Computed values

At the DD-RSH-CAM level, a vacancy on the O sublattice in KNd(SO₄)₂·H₂O (space group P2₁/c) (remark: 4f levels left out) shows a (-2/0) charge transition level above the VBM of 7.84 eV and a (-2/0) charge transition level below the CBM of 2.58 eV.